| Formula | System | Method | Remark | Shortest Zr–N bond length [Å] | d_max(Zr–N) [Å] | Shortest adsorbate–surface Zr–O distance [Å] | Longest Zr–O(surf) bond length [Å] | Height relative to the topmost heavy atom of the surface before adsorption [Å] |
|---|---|---|---|---|---|---|---|---|
| α-cristobalite SiO2(101) with 4.9 single silanols per nm² | Zr atom (in C8H26N4Zr; bonded to 4 N, and to 2 O of the surface) of reacted Zr(NMe2)4 (turned into C8H26N4Zr (with H2 from the slab, on O)), coverage 0.61 per nm² | r2SCAN+rVV10 | other products may be lower | 2.04 | 2.45 | 2.03 | 2.56 | 1.5 |